{"compound": "gaseous B(allyl)Cl2", "system": "name: (allyl)dichloroborane", "method": "G0W0@ωB97X-D3(BJ)//ωB97X-D3(BJ)", "binding energy of occupied level 1 counted down from the HOMO, degenerate levels counted once [eV]": 10.0, "binding energy of occupied level 2 counted down from the HOMO, degenerate levels counted once [eV]": 11.7, "binding energy of occupied level 3 counted down from the HOMO, degenerate levels counted once [eV]": 11.9, "binding energy of occupied level 4 counted down from the HOMO, degenerate levels counted once [eV]": 12.2, "binding energy of occupied level 5 counted down from the HOMO, degenerate levels counted once [eV]": 12.8, "binding energy of occupied level 6 counted down from the HOMO, degenerate levels counted once [eV]": 13.0}
{"compound": "polar orthorhombic (Pca21) Hf0.5Zr0.5O2 with Mg on 6.25% of the cation sites and W on 6.25% of the cation sites", "system": "stress-free, one quasi-random Hf14Zr14Mg2W2O64 cell, uniform polarization reversal with oxygen crossing the cation planes, through Pbcm", "method": "HSE06 on r²SCAN+rVV10 geometries", "remark": "not checked against measurements", "polarization switching barrier [meV per formula unit]": 163.2}
{"compound": "amorphous ternary oxide containing gallium and zinc in a mole ratio of 1 to 2", "system": "O atom (bonded to 1 Ga and 2 Zn; 3.93 Å from the defect) at interstitial H (charge +1; as a hydroxyl; nearest metals Zn at 2.3 Å, Zn at 2.4 Å, Ga at 2.5 Å, Zn at 2.5 Å and Zn at 2.5 Å)", "method": "r2SCAN meta-GGA", "remark": "not checked against measurements; a learned potential made the glass; without the cell's charged background, about 0.2 eV higher per unit of positive charge; with the core hole its sign may differ", "initial-state chemical shift of the O 1s binding energy from its mean in the defect-free film [eV]": -0.17, "initial-state oxygen 1s core-electron binding energy minus that of the same atom without the defect [eV]": 0.10}
{"compound": "Cr segregated at the Σ3 (112)[1-10] symmetric tilt grain boundary in fcc Cu", "system": "one segregated atom for every 0.63 nm² of boundary", "method": "r2SCAN meta-GGA", "remark": "only its sign was checked against measurements", "Rice-Wang ΔW_sep per solute, no solute migration to a better surface site after cleavage (< 0 embrittling) [eV]": 0.09, "change in ideal work of separation per area, solute remaining where cleavage leaves it [J m⁻²]": 0.02}
{"compound": "α-cristobalite SiO2(101) surface with 4.9 single silanols/nm²", "system": "etch step (*O)3Si(CH3) + HF(g) + H2O(g) → (*O)3SiF + CH4(g) + H2O(g) (HF replacing CH3, with H2O as the proton's relay), in-plane cell area of 1.63 nm²", "method": "HSE06-D3(BJ)//r²SCAN+rVV10 with a ωB97M-V cluster correction", "remark": "not checked against measurements", "co-adsorption energy of the two reactant molecules (negative if bound) [eV]": -1.26}
{"compound": "diamond cubic Si", "space_group": "Fd-3m", "system": "Au on Si's site next to interstitial Cr, charge 0, spin 3/2, about C3v symmetry, nucleus: Au with 4 Si at 2.32 to 2.50 Å and 1 Cr at 2.61 Å, part of the defect, 2.61 Å from the atom with the most spin", "method": "r²SCAN on HSE06 geometries", "remark": "transition-metal guests' couplings missed their lab check; may be spin-contaminated; sensitive to the k-mesh; the orbital term is left out, and may be large", "isotropic hyperfine parameter a for ¹⁹⁷Au [MHz]": 26.2, "dipolar part T of the ¹⁹⁷Au hyperfine coupling (A∥ = a_iso + 2T) [MHz]": 2.89}
{"compound": "gas-phase dissociation La(NH2)(NEtMe)2⁺ → La(NH2)(NEtMe)⁺ + NEtMe", "method": "ωB97M-V//ωB97X-D3(BJ)", "remark": "not checked against measurements", "dissociation energy at 0 K [eV]": 1.59}
{"compound": "O-deficient, Al-doped monoclinic Hf0.75Zr0.25O2 (P21/c), 6.25% of cation sites holding Al and 1.56% of O sites empty for charge neutrality", "system": "stress-free, Hf23Zr7Al2O63 SQS supercell, one configuration", "method": "GGA-PBEsol", "remark": "not checked against measurements", "shortest axis of the pseudocubic unit cell [Å]": 5.102, "intermediate pseudocubic lattice parameter [Å]": 5.145, "longest pseudocubic axis [Å]": 5.277}
{"compound": "near-interface H interstitial in GeO2/Ge(110)", "system": "amorphous GeO2 layer, 1.3 Å away from interface 2, bonded to 1 oxygen atom(s) when the charge is +1 and 1 when it is -1", "method": "TASK", "remark": "one site in one model; shallow levels aren't counted; its rebonding leaves an atom further out short of a bond; the H stays a proton, with its electrons on the stack's own atoms; its depth differs with its charge", "preferred charge state for a Fermi level at the Ge valence-band edge [e]": 1, "q at E_F = E_CBM of Ge [e]": -1}
{"compound": "InAl3As4", "space_group": "P-43m", "system": "C on Al's site, an ordered alloy", "method": "DD-RSH-CAM", "C–As nearest-neighbour bond length for charge +1 [Å]": 2.10, "C off-site displacement, q = +1 [Å]": 0.02, "C–As nearest-neighbour bond length for charge 0 [Å]": 2.15, "C off-site displacement, q = 0 [Å]": 0.01, "C–As nearest-neighbour bond length for charge -2 [Å]": 1.96, "C off-site displacement, q = -2 [Å]": 1.63}
{"compound": "adsorbate-free Ru(0001)", "system": "band of the skeletal bend at CH bonded to two C and Ru (mixed with the bend of CH bonded to two C and Ru; skeletal bend at Ru bonded to two C and 9 Ru; the higher in wavenumber of 2 such; one mode per cell) at the reacting site after the step C5H5* → C5H4* + H* (earlier: Cp is adsorbed alone), simulation cell of 1.0 nm²", "method": "GGA-PBEsol", "remark": "such values missed their lab check in r2SCAN+rVV10; the product may have lower forms", "harmonic frequency ω [1/cm]": 749}
{"compound": "GaF3(01-12) at its fivefold site", "system": "reaction Ga* + 3 F* + 3 NH3(g) → Ga vacancy + Ga(NH2)3(g) + 3 HF(g) at a top Ga atom (originally bonded to 5 F), cell area 2.01 nm²", "method": "RPBE//r²SCAN+rVV10", "remark": "r2SCAN+rVV10 missed its lab check on which materials etch", "overall reaction energy per removed atom [eV]": 3.78}
{"compound": "surface-fluorinated bixbyite In2O3(111), 3.4 bridging F nm⁻²", "system": "recoil ejection of O from the surface, single recoil event of 8.18 eV, O knocked outward at 0° to the surface normal, starting 1.83 Å below the highest atom, 4 O-In bonds to the substrate, 1.78 nm² supercell at 0 K", "method": "r²SCAN molecular dynamics", "potential energy gained by the system at time 62.97 fs [eV]": 6.37, "potential energy gained by the system at time 79.06 fs [eV]": 6.54}
{"compound": "bare (111) face of Cu2O", "system": "I atom (in H2ISi; bonded to Si, and to Cu of the surface) of reacted SiH2I2 (split into H2ISi (on Cu and O) and I (on Cu)), θ = 0.81 nm⁻²", "method": "PBEsol ΔSCF on r²SCAN+rVV10 geometries", "remark": "its lab check passed, but had no case like this; another termination may be more stable; the surface is metastable, as it has a lower form; includes a rearrangement of the slab; other products may be lower", "E_B(I 3d5/2) (adsorbate-free surface E_vac = 0, calibrated to one experimental line) [eV]": 625.76}
{"compound": "PtCl2(CO)2 + SiF4 → PtClF(CO)2 + SiClF3 (gas-phase ligand exchange)", "method": "PBE0-D3(BJ)//ωB97X-D3(BJ)", "remark": "not checked against measurements", "reaction enthalpy ΔH_r (298 K) [kJ mol⁻¹]": 118.4}
{"compound": "F on N's site in a stack of monoclinic HfO2(010) between TiN(001) electrodes with 7.5 more O per nm²", "system": "in the electrode's outer plane at interface 1, at a site bonded to 5 Ti, 9.4×10¹³ per cm²", "method": "r2SCAN meta-GGA", "remark": "one site in one model", "d(F–Ti), shortest bond of the F atom [Å]": 2.100, "Bader partial charge of F [e]": -0.82}